First-principles data

At the r2SCAN level, Pb_In (site 1 of 2) in In3 Pd12 Sn1 (P4/mmm) (substituted fraction x = 1/6) shows a lattice parameter a of 4.012 angstrom, a length of lattice vector c of 16.01 angstrom, an average distance from the impurity site to the 12 nearest atoms of 2.856 angstrom and an atomic volume change ΔΩ/Ω_0 of 0.681 %.